AgCoAsO4 (space group I-4) / r²SCAN+U / mean spins with what they induce (Co) 3 μB
tetragonal Co1 In2 Se4 (space group I-4) / r²SCAN+rVV10 / mean spins with what they induce (Co) 3 μB